Computed values

DFT-PBEsol run on Ti6Co7 (No. 166), (10-11) facet, 4.0 Å slab finished: surface energy γ = 2.76 J m⁻²
DFT-r2SCAN run on Cs2TlSb (No. 44), (100) facet, 9.2 Å slab finished: surface energy γ = 0.22 J m⁻²
DFT-HSE06 run on WPt2Ni2 (No. 12), (100) facet, 9.0 Å slab (remark: doubtful: it includes the strain energy of another functional's geometry) finished: surface energy γ = 3.10 J m⁻²
r2SCAN+SOC run on CuTiGe (Pnma), (010) surface, 3.8 Å film (remark: doubtful: it includes the strain energy of another functional's geometry) finished: surface energy γ = 1.68 J m⁻²
DFT-PBEsol run on Fr2Se3 (Cmc21), (110) surface, 19.5 Å film finished: surface energy γ = 0.14 J m⁻²
DFT-r2SCAN run on ZrCoSi (No. 62), (010) facet, 7.6 Å slab finished: surface energy γ = 2.59 J m⁻²
DFT (LDA) run on V8Cr (No. 139), (100) facet, 8.8 Å slab (remark: doubtful: it includes the strain energy of another functional's geometry) finished: surface energy γ = 2.89 J m⁻²
DFT-r2SCAN run on Zr3W3N4 (C2), (100) surface, 11.8 Å film finished: surface energy γ = 2.05 J m⁻²
optB88-vdW run on Nb3Si2 (No. 127), (100) facet, 16.8 Å slab (remark: doubtful: it includes the strain energy of another functional's geometry) finished: surface energy γ = 2.52 J m⁻²
PET-OMat-S (machine-learned potential) run on In4GaNAs4 (No. 82), (100) facet, 13.6 Å slab finished: surface energy γ = 0.73 J m⁻²
DFT-r2SCAN run on Zr2VCo3 (No. 194), (10-10) facet, 4.3 Å slab (remark: doubtful) finished: surface energy γ = 2.26 J m⁻²
PET-OMat-S (machine-learned potential) run on gamma′-TiCo3, (311) facet, 5.3 Å slab finished: surface energy γ = 2.62 J m⁻²
DFT-HSE06 run on TaIrSi (No. 62), (001) facet, 14.5 Å slab (remark: doubtful: it includes the strain energy of another functional's geometry) finished: surface energy γ = 3.34 J m⁻²
TPSS run on LaSeF (P63/mmc), (11-20) surface, 8.4 Å film (remark: doubtful: it includes the strain energy of another functional's geometry) finished: surface energy γ = 0.69 J m⁻²
DFT-r2SCAN run on Na3CoO2 (P42/mnm), (100) surface, 4.6 Å film (remark: doubtful: the cells may be in different spin or electronic states, so their differences needn't come from the stated change) finished: surface energy γ = 0.51 J m⁻²
DFT (LDA) run on BaPdCuSb2 (No. 129), (100) facet, 9.3 Å slab (remark: doubtful: it includes the strain energy of another functional's geometry) finished: surface energy γ = 0.85 J m⁻²
DFT-r2SCAN run on SrAg2Zn2 (No. 129), (100) facet, 8.9 Å slab finished: surface energy γ = 0.79 J m⁻²
DFT-HSE06 run on Fe4Co3 (No. 139), (100) facet, 7.0 Å slab (remark: doubtful: it includes the strain energy of another functional's geometry) finished: surface energy γ = 2.73 J m⁻²
DFT-PBEsol run on C14 TiZn2 (P63/mmc), (10-10) surface, 13.0 Å film finished: surface energy γ = 1.78 J m⁻²
PET-MAD-S 1.6 (machine-learned potential) run on Ba2SrPd (Immm), (010) surface, 6.1 Å film finished: surface energy γ = 0.38 J m⁻²
DFT-HSE06 run on Mg3RhCu2 (No. 123), (110) facet, 11.1 Å slab (remark: doubtful: it includes the strain energy of another functional's geometry) finished: surface energy γ = 1.27 J m⁻²
DFT-PBEsol run on wurtzite MgS, (11-20) facet, 18.1 Å slab finished: surface energy γ = 0.61 J m⁻²
vdW-DF-cx run on TiPdNiGa (No. 216), (110) facet, 4.2 Å slab (remark: doubtful: it includes the strain energy of another functional's geometry) finished: surface energy γ = 1.84 J m⁻²
DFT-PBEsol run on TiRu6Si5 (No. 65), (010) facet, 18.7 Å slab finished: surface energy γ = 1.84 J m⁻²